Calculated properties

Within r2SCAN+D4, As substituting for Te (site 1 of 2) in Cd5Se3Te2 in Cm (1 in 6) (remark: doubtful: the moment doesn't fit the electron count, so bands are partly filled on this k-mesh) is found to have a net spin magnetic moment per cell of 0.556 μ_B and a maximum local spin moment of 0.097 μ_B. In experiments on AlSb (zincblende, F-43m), the work function is 4.86 eV. The (010) surface of AlSb in Cm (4.8 Å film) was studied in r2SCAN, where its E$_{vac}$ − E$_{F}$ equals 3.88 eV. TiNbMnRu in P4mm, no. 99 was studied in LDA (remark: doubtful: it includes the strain energy of another functional's geometry), where its formation enthalpy equals -0.37 eV per atom. Hf$_{3}$Rh$_{2}$PdGaAl$_{2}$(010) surface in Amm2, no. 38 (12.4 Å slab) was studied in TASK, where its calculated band-gap energy equals 0.00 eV. Within RS-DDH, a neutral Cu-site vacancy in Li$_{2}$Cu$_{2}$TeO$_{6}$ in C2/m, no. 12 (33-atom supercell) (remark: doubtful) is found to have a calculated maximum gap around the Fermi energy of 0.993 eV. The (110) surface of Zr5Se4 in I4/m (21.9 Å film) was studied in r2SCAN+SOC, where its DOS near E$_{F}$ (about ±0.2 eV) equals 0.553 states/eV per atom. Within optB86b-vdW, an In atom occupying a Sn lattice site (next to 3 Mg and 6 Yb) in YbMgSn in P31m, no. 157 (1 out of 9) (remark: doubtful: it includes the strain energy of another functional's geometry) is found to have an energy of substitution of 0.98 eV. A 2D sheet of Sn$_{3}$S$_{4}$Se$_{2}$ was studied in PBEsol+D3(BJ), where its valence band maximum below the vacuum level equals 6.23 eV. Ca$_{2}$Ti$_{2}$SnO$_{8}$(110) surface in C2/m, no. 12 (5.3 Å slab) was studied in vdW-DF2, where its EA equals 4.25 eV. La3Bi2Te in P-3m1 was studied in r2SCAN, where its formation enthalpy equals -1.51 eV per atom. CoPd$_{2}$(100) surface in C2/m, no. 12 (19.4 Å slab) was studied in PBEsol, where its E$_{vac}$ − E$_{F}$ equals 4.82 eV. Within HSEsol, CdSn$_{3}$Se$_{4}$ in R-3m, no. 166 is found to have a calculated electronic gap between occupied and empty levels of 0.117 eV. Within HSE06, an Ag atom occupying a Pd lattice site (site 3 of 3) in La$_{2}$Pd$_{4}$GaAs$_{3}$ in C222, no. 21 (1 out of 12) (remark: doubtful: it includes the strain energy of another functional's geometry) is found to have an energy of substitution of 1.61 eV. Within WC, lithium aluminum disulfide (LiAlS$_{2}$) in I-42d, no. 122 is found to have a bulk modulus K of 47 GPa. Experimentally, bulk Cu5Sn (phase not stated) has a band gap of 0 eV (metallic, no gap). Within HSE03, Cu$_{5}$Sn(100) surface in Cmmm, no. 65 (3.8 Å slab) is found to have a calculated band-gap energy of 0.00 eV. Within HSE06, a Tl atom occupying a Cd lattice site in CdZn$_{2}$Te$_{3}$ in Cc, no. 9 (1 out of 6) (remark: doubtful) is found to have a net spin magnetic moment per cell of 0.500 μ_B and a maximum local spin moment of 0.095 μ_B. NbW(001) surface in P4/nmm, no. 129 (19.4 Å slab) was studied in HSE06, where its DOS near E$_{F}$ (about ±0.2 eV) equals 0.693 states/eV per atom. Within PET-OMat-S (machine-learned potential), Ag2SiTe3 in Cmc21 (remark: without LO-TO splitting) is found to have a highest-frequency Γ mode without LO–TO splitting of 348 1/cm. Within sX-LDA, Rb$_{2}$LiAlF$_{6}$(11-20) surface in P-3m1, no. 164 (5.9 Å slab) is found to have a calculated band-gap energy of 8.02 eV. Within optB88-vdW, a neutral Pt-on-Ge antisite (site 2 of 3) in Ca2NbPt3Ge4 in P-4m2 (30-atom cell) is found to have a DOS near E$_{F}$ (about ±0.4 eV) of 0.520 states/eV per atom. Cs$_{2}$KRbAs$_{6}$ in Fmm2, no. 42 was studied in PBEsol+D3(BJ) (remark: doubtful: it includes the strain energy of another functional's geometry), where its formation enthalpy equals -0.35 eV per atom. Within r2SCAN+SOC, TaW$_{7}$ in Pm-3, no. 200 (remark: doubtful) is found to have a DOS near E$_{F}$ (about ±0.4 eV) of 0.464 states/eV per atom. The (11-20) surface plane of rubidium hydrosulfide (RbHS) in R3m, no. 160 (12.9 Å slab) was studied in optB86b-vdW, where its valence band maximum below the vacuum level equals 4.72 eV. Within PBEsol+DMFT, Ca$_{2}$RuNiGe$_{2}$ in P-4m2, no. 115 is found to have a largest long-lived d-shell local moment in the paramagnetic state of 0.094 μ_B and a max. d-shell μ$_{inst}$ of 1.435 μ_B.